Calculated properties

| compound | space group | functional | result |
|---|---|---|---|
| Cs2NiBr5 | I4mm | r²SCAN+U+rVV10 | electron density-of-states effective mass 2.8 m0; conduction-band effective DOS at 300 K 1.1e+20 per cm³; energy offset of the next same-spin conduction band 4.70 eV; energy of the opposite-spin conduction band minimum above the CBM 1.53 eV; effective hole mass 1.8 m0; mdh* 3.7 m0 |
| V4Al5 | C2/m | r²SCAN | ωp 1.67 eV; rms electron group velocity at EF 2.05 ×10⁵ m/s; product of resistivity and mean free path 39.3 ×10⁻¹⁶ Ω m²; minimum plasma energy ħω_p 1.02 eV; largest principal value of ωp 2.17 eV; ρλ along the most favorable axis 27.9 ×10⁻¹⁶ Ω m² |
| Y3RhPd2 | P4/mmm | r²SCAN | nearest-neighbour Y–Rh distance 2.97 angstrom; nearest-neighbour Y–Pd distance 3.01 angstrom |
| Chevrel-phase NdMo6Se8 | - | r²SCAN | Nd 5d projected DOS at the Fermi level (states/eV per Nd atom) 0.24; Mo 4d projected DOS at the Fermi level (states/eV per Mo atom) 0.88; Se 4p projected DOS at the Fermi level (states/eV per Se atom) 0.29 |
| Fr2BaAm2O7 | I4/mmm | r²SCAN | nearest-neighbour Am–O distance 1.96 angstrom; nearest-neighbour Ba–O distance 2.94 angstrom; nearest-neighbour Fr–O distance 3.13 angstrom |
| Ba3Pt8Cu | R3m | r²SCAN | electric field gradient Vzz at Cu -1.35 ×10²¹ V/m²; Cu quadrupolar asymmetry parameter ηQ 0.00; Cu quadrupolar coupling magnitude 7.19 MHz; max. NQR freq. (Cu) 3.59 MHz |
| Sc2Ru5GaB2 | P4/mbm | r²SCAN | DOS at EF 0.77 per eV per atom |
| Ti6Ga2C | Fm-3m | r²SCAN | ε2 at 0.5 eV excluding the intraband (Drude) term 84; ε2 at 0.75 eV excluding the intraband (Drude) term 35; ε2 at 1 eV excluding the intraband (Drude) term 20; ε2 at 1.25 eV excluding the intraband (Drude) term 19; ε2 at 1.5 eV excluding the intraband (Drude) term 21; ε2 at 2 eV excluding the intraband (Drude) term 21 |
| Ti4FeIr | P4/mmm | r²SCAN | unscreened plasma energy of the conduction electrons 3.73 eV; smallest eigenvalue of the unscreened plasma frequency tensor 2.87 eV; first (lowest) plasmon energy 10.57 eV; solar energy absorption of an opaque layer 42 %; luminous transmittance of a 10 nm thick film 14 %; bandwidth of hyperbolic dispersion 0.00 eV |
| C12H11NO2S2 | P-1 | r²SCAN+rVV10 | 2p orbital population per C atom (occupied states) 2.7; mean energy of the filled carbon 2p states measured from the valence band edge -5.59 eV; 1s orbital population per H atom (occupied states) 0.7; mean energy of the filled hydrogen 1s states measured from the valence band edge -6.12 eV; 2p orbital population per O atom (occupied states) 4.3; mean energy of the filled oxygen 2p states measured from the valence band edge -5.60 eV |
| BaTeSe3 | Pnma | r²SCAN+rVV10 | avg. Bader vol. (Ba) 28.7 Å3; avg. Bader vol. (Te) 24.5 Å3; avg. Bader vol. (Se) 34.3 Å3 |
| stringhamite (CaCuSiO4·H2O) | - | r²SCAN+U | theoretical smallest valence-to-conduction band separation at the same k-point 2.52 eV |
| K3PaU2S6 | C2/m | r²SCAN+rVV10 | total magnetic moment per atom 0.00 μB/atom |
| C15H21Br3 | R3 | r²SCAN+rVV10 | nearest-neighbour C–H distance 1.08 angstrom; shortest C–C distance 1.40 angstrom; nearest-neighbour C–Br distance 2.01 angstrom |
| SrAlGeF | P4/nmm | r²SCAN | nearest-neighbour Sr–F distance 2.48 angstrom; nearest-neighbour Al–Ge distance 2.59 angstrom |
| Cd2ScNbO6 | P21/c | r²SCAN+SOC | valence-band spin splitting 0.00 meV; linear spin-splitting coefficient for holes 0.00 eV Å; conduction-band spin splitting Δc 0.00 meV; CB spin-splitting coefficient α 0.00 eV Å |